Computed values

Formula & Symmetry & Case & Functional & Remark & Electron work function [eV] \\
\hline
Pd$_2$Y$_7$S$_2$ & - & (010) surface slab, ca. 15 Å thick, in the ordered crystal's own setting & r2SCAN & - & 3.71 \\
Mo$_2$ZrSiC$_4$ (11-20) surface & P3m1, trigonal & 3.4 Å thick film & PBEsol & - & 3.78 \\
Ni$_3$CaSr (11-20) surface & P3m1, trigonal & 6.0 Å thick film & WC & - & 2.41 \\
GeSeTe & Pmm2, orthorhombic & freestanding sheet, 2 monolayers & rVV10 & doubtful & 4.86 \\
PdCo$_4$Fe$_5$ (1 0 1) surface & P4/m, tetragonal & 10.4 Å thick film & r²SCAN+rVV10 & - & 4.21 \\
PdIrHfSc (1 1 0) surface & F-43m, cubic & 11.5 Å thick film & PBEsol & - & 3.92 \\
Ag$_3$Pd$_2$Mg$_4$ (10-10) surface & P-3m1, trigonal & 7.8 Å thick film & HSE06 & - & 3.94 \\
Ti4O5 & I4/m & (001) surface, 8.3 Å film & PBEsol & - & 2.21 \\
Sn$_2$VSe$_6$ & P-31m, trigonal & freestanding sheet, 2 monolayers & r²SCAN+rVV10 & - & 5.88 \\
PdSrBa$_2$ (0 1 0) surface & Immm, orthorhombic & 9.1 Å thick film & rev-vdW-DF2 & - & 2.32 \\
Nb$_3$Zr$_2$Hf$_2$N$_7$ (0 0 1) surface & C2/m, monoclinic & 14.0 Å thick film & r²SCAN+SOC & - & 2.62 \\
AgMgBa (1 0 0) surface & I4/mmm, tetragonal & 7.1 Å thick film & PBEsol+D3(BJ) & - & 2.78 \\